DFT results

Calculations on the (110) B2 CoHf surface [Pm-3m] (8.9 Å slab) with PW91 yield an electronic DOS in a window of about ±0.2 eV centered on the Fermi energy of 0.705 states/eV per atom and a highest spin moment of any atom of 0.532 μ_B.

With DFT-PBE, we obtain for C40 niobium digermanide an electronic DOS in a window of about ±0.2 eV centered on the Fermi energy of 0.447 states/eV per atom.

With PW91, we obtain for tetragonal WGeSi [I4mm] an electronic DOS in a window of about ±0.2 eV centered on the Fermi energy of 0.158 states/eV per atom and a ⟨vF⟩ of 4.980 10⁵ m/s.

With DFT (r2SCAN), we obtain for the (100) facet of tetragonal thorium diantimonide (ThSb2) [P4/nmm] (8.7 Å slab) an electronic DOS in a window of about ±0.2 eV centered on the Fermi energy of 0.613 states/eV per atom.

With DFT (r2SCAN), we obtain for orthorhombic NiPdSi [Amm2] an electronic DOS in a window of about ±0.2 eV centered on the Fermi energy of 0.239 states/eV per atom.

Calculations on the (100) orthorhombic WHf surface [Cmmm] (10.0 Å slab) with DFT (r2SCAN) yield an electronic DOS in a window of about ±0.2 eV centered on the Fermi energy of 1.263 states/eV per atom.

With DFT-PBE, we obtain for the (110) orthorhombic Cu3Ni surface [Pmmm] (8.3 Å slab) (remark: doubtful) an electronic DOS in a window of about ±0.2 eV centered on the Fermi energy of 0.625 states/eV per atom.

With r2SCAN+rVV10, we obtain for monoclinic Cu5Ni2 [C2/m] an electronic DOS in a window of about ±0.2 eV centered on the Fermi energy of 0.494 states/eV per atom.

Calculations on monoclinic AlCuNi [Cm] with AM05 yield an electronic DOS in a window of about ±0.2 eV centered on the Fermi energy of 0.508 states/eV per atom.

With vdW-DF-C09, we obtain for TaSnSe4 [P2/m] an electronic DOS in a window of about ±0.2 eV centered on the Fermi energy of 0.446 states/eV per atom.

With DFT-PBE, we obtain for the (0001) δ-Al3Ni2 surface (14.8 Å slab) (remark: doubtful) an electronic DOS in a window of about ±0.2 eV centered on the Fermi energy of 0.259 states/eV per atom.

With DFT-PBE, we obtain for the (11-20) trigonal FeMnTe2 surface [P-3m1] (4.1 Å slab) (remark: doubtful) an electronic DOS in a window of about ±0.2 eV centered on the Fermi energy of 1.159 states/eV per atom.

Calculations on a (311)-oriented film of gold (Au) (≈9-Å-thick layer) with rev-vdW-DF2 yield an electronic DOS in a window of about ±0.2 eV centered on the Fermi energy of 0.323 states/eV per atom.

With DFT-PBE, we obtain for the (110) cubic ZnMn surface [Pm-3m] (8.3 Å slab) an electronic DOS in a window of about ±0.2 eV centered on the Fermi energy of 0.901 states/eV per atom, a spin polarization near EF of -59.45 % and a highest spin moment of any atom of 3.257 μ_B.

Calculations on a freestanding sheet of trigonal Pb3CSe [P3m1] (2-layer stack) with rev-vdW-DF2 yield an electronic DOS in a window of about ±0.2 eV centered on the Fermi energy of 0.423 states/eV per atom.

With DFT (LDA), we obtain for the (111) surface of HgAg3 [Pm-3m] (4.7 Å film) an electronic DOS in a window of about ±0.2 eV centered on the Fermi energy of 0.399 states/eV per atom.

Calculations on B20 NiSi [P213] with DFT-PBEsol yield an electronic DOS in a window of about ±0.2 eV centered on the Fermi energy of 0.331 states/eV per atom.

With DFT-PBE, we obtain for orthorhombic MnNb [Cmmm] an electronic DOS in a window of about ±0.2 eV centered on the Fermi energy of 1.098 states/eV per atom, a ⟨vF⟩ of 3.895 10⁵ m/s, a spin polarization near EF of 36.24 % and a highest spin moment of any atom of 0.736 μ_B.

Calculations on the (110) tetragonal CuMnAl2 surface [P4/mmm] (4.0 Å slab) with DFT (r2SCAN) yield an electronic DOS in a window of about ±0.2 eV centered on the Fermi energy of 0.496 states/eV per atom, a spin polarization near EF of -56.19 % and a highest spin moment of any atom of 3.507 μ_B.

With DFT (LDA), we obtain for the (100) surface of Zr2SiGe [Pmn21] (9.6 Å film) an electronic DOS in a window of about ±0.2 eV centered on the Fermi energy of 0.398 states/eV per atom.

With PBEsol+SOC, we obtain for hcp cadmium an electronic DOS in a window of about ±0.2 eV centered on the Fermi energy of 0.215 states/eV per atom and a ⟨vF⟩ of 14.29 10⁵ m/s.

Calculations on the (311) face-centered cubic copper surface (8.5 Å slab) with DFT-PBE yield an electronic DOS in a window of about ±0.2 eV centered on the Fermi energy of 0.268 states/eV per atom.

Calculations on the (010) orthorhombic Mo5Nb surface [Cmmm] (13.3 Å slab) with DFT (LDA) yield an electronic DOS in a window of about ±0.2 eV centered on the Fermi energy of 0.708 states/eV per atom.

With DFT (r2SCAN), we obtain for the (100) tetragonal ScSrSi4 surface [I-4m2] (8.4 Å slab) (remark: doubtful) an electronic DOS in a window of about ±0.2 eV centered on the Fermi energy of 0.354 states/eV per atom.

With DFT-PBEsol, we obtain for the (0001) covellite copper monosulfide surface (22.0 Å slab) an electronic DOS in a window of about ±0.2 eV centered on the Fermi energy of 0.259 states/eV per atom.

With DFT (r2SCAN), we obtain for a (10-10)-oriented film of CuAl (t_film ≈ 7 Å, surface ∥ parent {211}_cubic, outermost Cu → Ag) an electronic DOS in a window of about ±0.2 eV centered on the Fermi energy of 0.284 states/eV per atom.

Calculations on the (110) cubic AlInCu surface [F-43m] (10.8 Å slab) with DFT-PBE (remark: doubtful) yield an electronic DOS in a window of about ±0.2 eV centered on the Fermi energy of 0.337 states/eV per atom.

With DFT (LDA), we obtain for the (110) surface of LaMgSi [I41md] (7.7 Å film) an electronic DOS in a window of about ±0.2 eV centered on the Fermi energy of 0.686 states/eV per atom.

With DFT-PBEsol, we obtain for the (100) tetragonal Nb3B2 surface [P4/mbm] (6.2 Å slab) an electronic DOS in a window of about ±0.2 eV centered on the Fermi energy of 0.835 states/eV per atom.

With DFT-PBE, we obtain for a (100)-oriented film of Ga2Ta3 (approx. thickness 10 Å, B instead of the outermost Ga) an electronic DOS in a window of about ±0.2 eV centered on the Fermi energy of 0.678 states/eV per atom.

With DFT-PBEsol, we obtain for the (110) rock-salt scandium nitride surface [Fm-3m] (7.9 Å slab) an electronic DOS in a window of about ±0.2 eV centered on the Fermi energy of 0.123 states/eV per atom.

Calculations on the (10-10) hexagonal nickel(II) sulfide surface (5.9 Å slab) with DFT-PBEsol (remark: doubtful) yield an electronic DOS in a window of about ±0.2 eV centered on the Fermi energy of 0.559 states/eV per atom.